Calculated properties

Au self-diffusion in bulk fcc Au by RPBE (remark: the same calculation in r2SCAN missed its lab check) => formation energy of an Au vacancy, E$_f$^vac 0.30 eV, Au self-interstitial formation energy 2.76 eV
amorphous mixed oxide of indium, gallium and zinc in the atomic proportions 2:2:1, In atom (bonded to 6 O; 2.64 Å from the defect) at interstitial H (charge -1; as H on metal; nearest metals Ga at 1.5 Å, Ga at 2.5 Å, In at 2.6 Å, In at 3.0 Å and In at 3.1 Å) by LAK on r²SCAN geometries (remark: such values missed their lab check, which had only other elements; a learned potential made the glass; usually not the lowest form at this charge; includes a lasting rearrangement of the glass; the sign means little, as η is near 1) => ¹¹⁵In quadrupole coupling C_Q (eQV_zz/h) -154 MHz
Cu$_2$O (space group Pn$\bar{3}$m, cubic), W-for-Cu substitution by r²SCAN with HSE06 band edges (remark: a charge may not be stable; such peaks were too low in GaN) => PL band maximum ħω_max for radiative capture of a VBM hole in charge state 0 0.99 eV
bare C54-TiSi2(001), reaction MoO2Cl2 → MoOCl2* + O* at a full inhibitor layer of pyridine (bound by pyridine → C5H4N* + H*; 3.8 per nm²), 1.57 nm² cell by r²SCAN+rVV10 (remark: the slab has a lower form) => Bader charge of the reacting Si atom at the transition state 0.23 e, Bader charge of the reacting Mo atom at the transition state 1.33 e, Bader charge of the reacting O atom at the transition state -1.44 e